crystal  case  functional  remark  result
gaseous HfCl4(OMe2)  name: tetrachloro(dimethyl ether)hafnium  ωB97X-D3(BJ)  -  zero-point vibrational energy 2.391 eV
gaseous WOS⁻  quartet, anion of: oxosulfidotungsten  ωB97X-D3(BJ)  -  zero-point vibrational energy 0.099 eV
gaseous Pb(OH)2⁻  doublet, anion of: dihydroxolead  ωB97X-D3(BJ)  -  zero-point vibrational energy 0.651 eV; harmonic frequency of the softest vibrational mode 49 cm^-1; largest harmonic wavenumber 3868 cm^-1
gaseous Y(EtCp)3  name: tris(ethylcyclopentadienyl)yttrium  ωB97X-D3(BJ)  -  zero-point vibrational energy 11.560 eV
gaseous AsEt2⁺  singlet, cation of: diethylarsenic  ωB97X-D3(BJ)  -  zero-point vibrational energy 3.570 eV
gaseous SiCl2(OiPr)⁺  singlet, cation of: dichloro(isopropoxo)silicon  ωB97X-D3(BJ)  -  zero-point vibrational energy 2.827 eV
gaseous BaBr⁻  singlet, anion of: barium monobromide  ωB97X-D3(BJ)  -  zero-point vibrational energy 0.012 eV; harmonic vibrational wavenumber 193 cm^-1
gaseous SnH3  name: tin trihydride  ωB97X-D3(BJ)  -  zero-point vibrational energy 0.491 eV
gaseous SiH2ClI  name: chloroiodosilane  ωB97X-D3(BJ)  -  zero-point vibrational energy 0.544 eV; harmonic frequency of the softest vibrational mode 137 cm^-1; largest harmonic wavenumber 2308 cm^-1
gaseous Hf(NMe2)2(OH)⁻  singlet, anion of: bis(dimethylamido)(hydroxo)hafnium  ωB97X-D3(BJ)  -  zero-point vibrational energy 4.719 eV
gaseous In(NMe2)3⁺  doublet, cation of: tris(dimethylamido)indium  ωB97X-D3(BJ)  -  zero-point vibrational energy 6.674 eV
gaseous SiOI2  name: diiodooxosilicon  ωB97X-D3(BJ)  -  zero-point vibrational energy 0.162 eV
gaseous V(NMe2)4  name: tetrakis(dimethylamido)vanadium  ωB97X-D3(BJ)  -  zero-point vibrational energy 8.969 eV
gaseous LaH3  name: lanthanum trihydride  ωB97X-D3(BJ)  -  zero-point vibrational energy 0.341 eV
gaseous RuH2(PF3)4  name: dihydridotetrakis(trifluorophosphine)ruthenium  ωB97X-D3(BJ)  -  zero-point vibrational energy 1.632 eV
gaseous SnMe3(SiMe3)⁻  doublet, anion of: trimethyl(trimethylsilyl)tin  ωB97X-D3(BJ)  the ion is at best metastable  zero-point vibrational energy 5.865 eV
gaseous Ir(NH2)3⁺  doublet, cation of: triamidoiridium  ωB97X-D3(BJ)  -  zero-point vibrational energy 2.203 eV
gaseous In(vinyl)3⁺  doublet, cation of: trivinylindium  ωB97X-D3(BJ)  -  zero-point vibrational energy 3.349 eV
gaseous InH2(NEtMe)  name: (ethylmethylamido)dihydridoindium  ωB97X-D3(BJ)  -  zero-point vibrational energy 3.351 eV
gaseous AsCl2(SH)⁻  doublet, anion of: dichloro(sulfanyl)arsine  ωB97X-D3(BJ)  -  zero-point vibrational energy 0.314 eV; harmonic frequency of the softest vibrational mode 69 cm^-1; largest harmonic wavenumber 2750 cm^-1
gaseous RhCl(CO)2  name: dicarbonylchlororhodium  ωB97X-D3(BJ)  -  zero-point vibrational energy 0.492 eV; harmonic frequency of the softest vibrational mode 75 cm^-1; largest harmonic wavenumber 2211 cm^-1
gaseous La(CF3)2  name: bis(trifluoromethyl)lanthanum  ωB97X-D3(BJ)  the neutral has a lower form  zero-point vibrational energy 0.596 eV
gaseous SiF3(NCO)⁻  doublet, anion of: trifluoro(isocyanato)silane  ωB97X-D3(BJ)  -  zero-point vibrational energy 0.570 eV; harmonic frequency of the softest vibrational mode 48 cm^-1; largest harmonic wavenumber 1765 cm^-1
gaseous Sn(tBu)  name: (tert-butyl)tin  ωB97X-D3(BJ)  -  zero-point vibrational energy 3.270 eV